First-principles data

Calculations on Li$_2$ZnSnSe$_4$ (space group No. 82) (+2% biaxial strain in the (001) plane) with GLLB-SC yield a hole mass (harmonic mean over directions) of 0.518 m_e. With HSEsol, we obtain for a sheet of boron nitride a calculated smallest direct gap of 6.065 eV. With PBEsol+U, we obtain for CrF2 (space group P21/c) (+2.25% uniaxial strain along [100]) (remark: doubtful) a mean electron mass of 2.69 m_e. With r²SCAN+D3(BJ), we obtain for Sn$_2$ZrS$_6$ (space group No. 164) a calculated band gap of 1.35 eV. Calculations on WMoN2 (space group Imm2) (+2.4% uniaxial strain along [010], other dimensions held) with PBE yield a density of states within about 0.4 eV of the Fermi level of 0.579 states/eV per atom, an energy relative to the unstrained cell of 12.05 meV/atom and a uniaxial stress, positive in tension of 15.40 GPa. Calculations on SrCdSn$_2$O$_6$ (space group No. 146) with MACE-MPA-0 (machine-learned potential) (remark: without LO-TO splitting) yield a top optical phonon of 584 cm-1. With PET-OMat-S+D3(BJ) (machine-learned potential), we obtain for GaAlP$_2$ (space group No. 160) a volume of 20.2 Å³/atom. With PBE, we obtain for GdScO3 (space group Pnma) (-1.5% biaxial strain in the (001) plane, other dimensions held) a calculated band gap of 3.25 eV. With PBE, we obtain for Mn$_3$Co$_3$Sn$_2$ (space group No. 38) (-1% biaxial strain in the (001) plane) a longest distance from Co to its first shell of neighbours of 2.959 Å and a strain normal to the (001) plane of 0.879 %. Calculations on rutile hafnium(IV) oxide with AM05 (remark: doubtful: it includes the strain energy of another functional's geometry) yield an energy of formation of -3.46 eV/atom. As measured, HfO2 (phase not stated) has a formation enthalpy of -271 kcal/mol (298 K). Calculations on Pd$_5$PtGe$_3$ (space group No. 38) (-1.5% biaxial strain in the (001) plane) with PBEsol yield a lattice constant a of 3.433 Å, a lattice constant b of 11.34 Å, a lattice constant c of 6.804 Å, a density of 11.85 g/cm³, a mean distance to the nearest neighbour of 2.505 Å and a shortest distance from Ge to its first shell of neighbours of 2.448 Å. With r2SCAN, we obtain for NaCaMnF6 (space group C2/c) a net moment of 0.45 μB/atom. With MACE-MPA-0 (machine-learned potential), we obtain for Hf$_3$ZrN$_4$ (space group No. 65) (+0.75% biaxial strain in the (001) plane) an energy relative to the unstrained cell of 1.833 meV/atom and a mean in-plane stress, positive in tension of 3.272 GPa. Calculations on CdNi$_2$O$_4$ (space group No. 227) with BLYP yield a density of states within about 0.4 eV of the Fermi level of 0.497 states/eV per atom, a spin polarisation near the Fermi level of 82.35 % and a largest spin moment on one atom of 0.772 μB. With PBE, we obtain for triiron aluminide (space group No. 225) a volume of 11.8 Å³/atom. Calculations on wurtzite magnesium telluride (+0.75% biaxial strain in the (0001) plane) with optB88-vdW (remark: without LO-TO splitting) yield a top optical phonon of 255 cm-1. Calculations on In$_6$PtGe$_2$O$_9$ (space group No. 225) (+0.5% biaxial strain in the (001) plane) with HSE06@PBE yield a calculated smallest direct gap of 2.315 eV. Calculations on W$_3$MoS$_8$ (space group No. 44) (-1% uniaxial strain along [100]) with PBE+D3(BJ) (remark: doubtful) yield a mean electron mass of 0.53 m_e. With PET-OMAD-S (machine-learned potential), we obtain for TaNbP$_2$ (space group No. 44) an energy of formation of -1.07 eV/atom. Calculations on TiNb$_2$N$_3$ (space group No. 139) (+2% uniaxial strain along [110]) with PBE yield a volume of 10.6 Å³/atom. Calculations on a sheet of tungsten(IV) selenide (+1% biaxial strain in its plane) with Stillinger-Weber (force field) yield an energy relative to the unstrained cell of 2.969 meV/atom and a mean in-plane stress, positive in tension of 1.494 N/m. With PBE, we obtain for cubic sodium hexafluoroarsenate(V) (on the lattice of NaPF6) a mean electron mass of 0.91 m_e. Calculations on Zr$_2$S$_3$Te (space group No. 156) with PET-MAD-S 1.6 (machine-learned potential) (remark: doubtful: it includes the strain energy of another functional's geometry) yield an energy of formation of -1.46 eV/atom. Calculations on normal spinel magnesium thioindate with PBEsol yield a mean electron mass of 0.38 m_e.